With r2SCAN+D3(BJ), we obtain for Nd$_2$O$_2$Se [P-3m1] a magnetic moment of 1.2 μB per atom.
Calculations on Cr$_3$P [I-4] (biaxial ε$_∥$ = +1%, (001) plane) with GGA-PBE (remark: doubtful) yield a volume of 12 Å³ per atom.
Calculations on SrTiO$_3$ [P4mm] with GLLB-SC yield an electron effective mass of 0.76 electron masses. Experiment gives SrTiO3 (phase not stated) an electron mass of 4.9 m_e (5.3e+20 carriers per cm³, 4.2 K, density-of-states, all ellipsoids, n-type hydrogen-reduced, magnetic susceptibility).
With GGA-PBEsol, we obtain for Ga$_3$PAs$_2$ [Imm2] a lowest optical phonon at the zone centre (negative if imaginary) of 77.15 cm⁻¹.
Calculations on VSnS$_4$ [Cmmm] (pressurized to 3 GPa) with GGA-PBEsol yield a density of states within about 0.2 eV of the Fermi level of 0.365 states/eV per atom, a spin polarisation near the Fermi level of 60.39 % and a largest spin moment on one atom of 1.070 μB.
With GGA-PBEsol, we obtain for Hf2ZrTiO8 [P-42m] (-1.2% biaxial strain in the (001) plane) a calculated smallest direct gap of 3.420 eV.
With HSE06@PBE, we obtain for an isolated sheet of WSeTe (uniaxial Δa/a$_0$ = -0.5%, with a the shortest lattice vector) a calculated band gap of 1.8 eV.
Calculations on InAl$_3$Sb$_2$As$_2$ [Amm2] with MACE-MPA-0 (machine-learned potential) (remark: without LO-TO splitting) yield a highest zone-center phonon of 307 cm⁻¹.